Calculated properties

r2SCAN-D4/SMD//B3LYP-D4 gives the Si–N bond-breaking reaction between HF2⁻ and a cluster mimicking silicon nitride (Si(NH2)2(OH)-NHSiH3) under aqueous conditions (with 6 extra explicit water molecules and 1 M etchant, via an associative route) (remark: this method missed its lab check; the change with temperature is unreliable; probably overstates the barrier, as another protonated group would leave first; a lower path may exist; ωB97M-V's Si-N barriers are far below those from measured etch rates) a log10 of the Eyring rate per bond in s⁻¹ (80 °C, 1 mol/L of etchant) of 5.1.
LC-ωPBE-D3(BJ)/SMD//B3LYP-D4 predicts that Sn–O bond rupture upon HF2⁻ attack on the Sn-silicate model compound Sn(OH)3-OSi(OH)3 in aqueous media (extra explicit waters: 3, etchant: 1 M, path: new group binds to the metal first) (remark: this method missed its lab check; the change with temperature is unreliable; the metal has fewer neighbors than in many solids, so may react far more easily than its film; the metal may hold too few waters; ωB97M-V's barriers on metals are below measured ones; forms with a further bridge, which can be much lower, were left out) has a log10 of the Eyring rate per bond in s⁻¹ (80 °C, 1 mol/L of etchant) of 6.0.
r2SCAN-D4/SMD//B3LYP-D4 gives the aqueous cleavage of the Ge-Ge bond of Ge(OH)3-GeH3 (a cluster model of germanium) by NH2O⁻ (3 further explicit waters, etchant at 1 mol/L, associative path) (remark: this method missed its lab check; the change with temperature is unreliable; ωB97M-V's barriers for Ge and SiGe are far above those from measured etch rates) a log10 of the Eyring rate per bond in s⁻¹ (80 °C, 1 mol/L of etchant) of 0.7.
ωB97M-V/C-PCM//B3LYP-D4 predicts that the aqueous cleavage of the Si-O bond of Si(CH3)(OH)2-OSiH3 (a cluster model of a low-k organosilicate) by water (4 further explicit waters, in pure water, associative path) (remark: this method missed its lab check; the change with temperature is unreliable) has a log10 of the Eyring rate per bond in s⁻¹ (80 °C, in pure water) of -4.7 and a log10 of the Eyring rate per bond in s⁻¹ (160 °C, in pure water) of -3.5.
ωB97M-V/C-PCM//B3LYP-D4 predicts that the aqueous oxidation of the Ge-Si bond of Ge(SiH3)3-SiH3 (a cluster model of SiGe) by H2O2 with HCl (3 further explicit waters, etchant at 1 mol/L, its parts already together, one-step oxidation) (remark: this method missed its lab check; the change with temperature is unreliable; ωB97M-V's barriers for Ge and SiGe are far above those from measured etch rates) has a log10 of the Eyring rate per bond in s⁻¹ (80 °C, 1 mol/L of preassociated etchant) of -9.2.
ωB97M-V/C-PCM//B3LYP-D4 predicts that the Si–Si bond-breaking reaction in H2O solution between the NH2O⁻ anion and an edge Si(OH)2-Si unit of the H-saturated Si10 cage representing a silicon (100) facet (with 3 extra explicit water molecules and 1 M etchant, via an associative route) (remark: this method missed its lab check; the change with temperature is unreliable) has a log10 of the Eyring rate per bond in s⁻¹ (80 °C, 1 mol/L of etchant) of 6.3.
PBE0-D3(BJ)/SMD//B3LYP-D4 gives the reaction of the SiO2 model cluster Si(OSiH3)3-OSiH3 with HF2⁻ and NH4⁺ in water that breaks the Si–O bond (with 3 extra water molecules treated explicitly, 1 mol L⁻¹ preassembled etchant, via an associative pathway) (remark: this method missed its lab check; the change with temperature is unreliable) a log10 of the Eyring rate per bond in s⁻¹ (80 °C, 1 mol/L of preassociated etchant) of 1.8.
PBE0-D3(BJ)/SMD//B3LYP-D4 gives the aqueous cleavage of the Si-O bond of SiH(GeH3)2-OH (a cluster model of SiGe) by water (3 further explicit waters, in pure water, associative path) (remark: this method missed its lab check; the change with temperature is unreliable) a log10 of the Eyring rate per bond in s⁻¹ (80 °C, in pure water) of -0.7 and a log10 of the Eyring rate per bond in s⁻¹ (160 °C, in pure water) of 0.2.
r2SCAN-D4/SMD//B3LYP-D4 predicts that the aqueous cleavage of the Si-Si bond of SiF3-SiH3 (a cluster model of silicon) by water (helped by NH3) (3 further explicit waters, etchant at 1 mol/L, associative path) (remark: this method missed its lab check; the change with temperature is unreliable) has a log10 of the Eyring rate per bond in s⁻¹ (80 °C, 1 mol/L of etchant) of 2.3.
ωB97M-V/C-PCM//B3LYP-D4 predicts that peroxyacetic acid/HF oxidation of the Si-H bond in the SiGe cluster model Si(GeH3)3-H, in water (microsolvated by 3 additional waters, 1 M etchant with its components preassociated, oxidation in a single step) (remark: this method missed its lab check; the change with temperature is unreliable) has a log10 of the Eyring rate per bond in s⁻¹ (80 °C, 1 mol/L of preassociated etchant) of -10.5.
LC-ωPBE-D3(BJ)/SMD//B3LYP-D4 gives F⁻ attack on a ScCl2(H2O)-NHSc(OH)2(H2O) cluster representing ScN with Sc–N bond rupture in aqueous medium (extra explicit waters: 3, etchant: 1 M, path: new group binds to the metal first) (remark: this method missed its lab check; the change with temperature is unreliable; the metal has fewer neighbors than in many solids, so may react far more easily than its film; the metal may hold too few waters; ωB97M-V's barriers on metals are below measured ones; forms with a further bridge, which can be much lower, were left out) a log10 of the Eyring rate per bond in s⁻¹ (80 °C, 1 mol/L of etchant) of 3.9.
r2SCAN-D4/SMD//B3LYP-D4 predicts that the Si–Si bond-breaking reaction in H2O solution between the NH2O⁻ anion and an edge SiH(OH)-Si unit of the H-saturated Si10 cage representing a silicon (100) facet (with 3 extra explicit water molecules and 1 M etchant, via an associative route) (remark: this method missed its lab check; the change with temperature is unreliable) has a log10 of the Eyring rate per bond in s⁻¹ (80 °C, 1 mol/L of etchant) of 6.8.